1. amorphous InGaZnO4 (cooled at 270 K/ps), O atom (neighbours Ga at 1.94 Å (which has 4 O), Zn at 2.03 Å (5 O), Ga at 2.04 Å (5 O), Zn at 2.07 Å (4 O); 2.33 Å from the defect) at interstitial H (charge 0; as H on metal; nearest metals Zn at 1.7 Å, In at 2.1 Å, Ga at 2.7 Å, Zn at 2.8 Å and Ga at 3.0 Å): LAK on r2SCAN geometries (remark: a learned potential made the glass; the structure isn't a minimum in HSE06; this form is never the stable one in HSE06) net s spin on the atom (in its PAW sphere) 0.004 electrons, net p spin on the atom (in its PAW sphere) 0.118 electrons